Within DFT (r2SCAN), ZnRu$_{5}$Sc$_{6}$ in Immm is found to have a CIELAB lightness L* of 73, a CIELAB red-green coordinate a* of 2, a b* value of 5 and a CIELAB chroma C* of 5. Ni$_{5}$CaSb$_{3}$ in Cmcm was studied in DFT (r2SCAN), where its ΔE$_{f}$ equals -0.3 eV atom⁻¹. Within r2SCAN+U, KBa2CeF8 in I-4m2 is found to have a magnetic moment of 0.1 μB/atom. Within DFT (r2SCAN), CsCl-type AuMg is found to have a Fermi-level DOS including spin-orbit effects of 0.27 per eV per atom. Within DFT (r2SCAN), Fr4ZnAs2 in R-3m is found to have a r2SCAN band gap without spin-orbit coupling of 0.63 eV. C$_{16}$H$_{12}$Cl$_{4}$CuN$_{2}$O$_{5}$ in P$\bar{1}$ was studied in r2SCAN+rVV10, where its V$_{zz}$ at the Cu nucleus equals -13.8 ×10²¹ V/m², its copper electric field gradient (EFG) asymmetry parameter equals 0.97, its Cu NQCC (absolute value) equals 73.5 MHz and its position of the highest-frequency peak in the copper NQR spectrum equals 42.1 MHz. Dy(IO$_{3}$)$_{3}$·2H$_{2}$O in P$\bar{1}$ was studied in r2SCAN+rVV10 (remark: 4f levels left out), where its energy above hull (E$_{hull}$) equals 0.0 meV atom⁻¹, its mass density equals 5.16 g/cm3 and its formation enthalpy with spin-orbit coupling equals -1.110 eV atom⁻¹. Within r2SCAN+rVV10, BaIrGeBi in P4/nmm is found to have a ρ × λ (worst axis) of 444 ×10⁻¹⁶ Ω m². Within DFT (r2SCAN), MgAg5Zn4 in P4/mmm is found to have a mean atomic volume of 16 Å^3/atom. L21 InPt$_{2}$Sc was studied in DFT (r2SCAN), where its ⟨q$_{Bader}$⟩(Sc) equals 1.70 e, its ⟨q$_{Bader}$⟩(Pt) equals -1.22 e and its ⟨q$_{Bader}$⟩(In) equals 0.74 e. Within DFT (r2SCAN), GaZn$_{2}$Zr$_{2}$ in Cmmm is found to have a Zn NQCC (absolute value) of 10.6 MHz, a position of the highest-frequency peak in the zinc NQR spectrum of 2.87 MHz, a V$_{zz}$ at the Ga nucleus of 6.59 ×10²¹ V/m², a gallium electric field gradient (EFG) asymmetry parameter of 0.89, a Ga NQCC (absolute value) of 27.3 MHz and a position of the highest-frequency peak in the gallium NQR spectrum of 15.3 MHz. SnMn$_{2}$O$_{4}$ in Pbam was studied in r2SCAN+U, where its abs(m$_{spin}$) on Mn (SOC) equals 4.19 μ_B. Within r2SCAN+rVV10, La$_{4}$PTeS$_{2}$ in P2/m is found to have a 5d-projected electron count per La site in the occupied bands of 2.1, a 4f-projected electron count per La site in the occupied bands of 0.2, a DOS-weighted average of E − E$_{F}$ over occupied La 4f states of -2.36 eV, a 3p-projected electron count per P site in the occupied bands of 3.8, a DOS-weighted average of E − E$_{F}$ over occupied P 3p states of -2.62 eV and a 5s-projected electron count per Te site in the occupied bands of 1.5. Within r2SCAN+rVV10, PuAc$_{3}$Rb$_{4}$S$_{8}$ in R$\bar{3}$m is found to have an effective mass of conduction electrons within the a–b plane of 8.7 m0. Within DFT (r2SCAN), ordered LaRh$_{2}$Sn$_{1.5}$Ge$_{0.5}$ in P$\bar{4}$m2 is found to have an imaginary dielectric function ε$_{2}$ (interband only) at 3 eV of 8.9 and an imaginary dielectric function ε$_{2}$ (interband only) at 5 eV of 7.4. Within DFT (r2SCAN), Li2GaAlSi2O8·2H2O in P2_1 is found to have a mean atomic volume of 11 Å^3/atom. GdDyCu2O2S2 in P4mm was studied in DFT (r2SCAN), where its average electron effective mass equals 0.38 m0. Rh$_{3}$ScLa$_{2}$Sb$_{4}$ in P$\bar{4}$m2 was studied in DFT (r2SCAN), where its ratio of absorption cross-section to particle volume for a small sphere suspended in water at wavelengths of 400 to 700 nm equals 15 μm²/μm³ and its ratio of absorption cross-section to particle volume for a small sphere suspended in water at wavelengths of 700 to 1350 nm equals 7.3 μm²/μm³. Within r2SCAN+rVV10, RbNd2CuSeS3 in Cmcm is found to have an effective hole mass parallel to a of 0.40 m0, a hole effective mass along [001] of 1.4 m0 and a hole effective mass along [010] of 5.4 m0. Within DFT (r2SCAN), Au6ZnSn2 in Cmmm is found to have a reflectivity (450 nm) of 73 %, a reflectivity (550 nm) of 75 %, a reflectivity (633 nm) of 77 % and a reflectivity (650 nm) of 78 %. KHg(CN)2I in Cmcm was studied in r2SCAN+rVV10, where its C11 equals 27.2 GPa, its C12 equals 14.0 GPa, its C13 equals 17.0 GPa, its C22 equals 26.0 GPa, its C23 equals 14.3 GPa and its C33 equals 25.3 GPa. Within DFT (r2SCAN), Cr$_{2}$EuRbO$_{8}$ in C2/m is found to have an energy above hull (E$_{hull}$) of 0.0 meV atom⁻¹, a cohesion energy of 4.97 eV atom⁻¹ and a mass density of 3.52 g/cm3. Within hybrid DFT (HSE06), Sn3SeS2 in Immm is found to have a calculated E$_{g}$ (with SOC) of 0.17 eV. Within r2SCAN+rVV10, C$_{8}$H$_{4}$N$_{2}$ in Pmn2$_{1}$ is found to have a ΔE$_{f}$ of 0.2 eV atom⁻¹.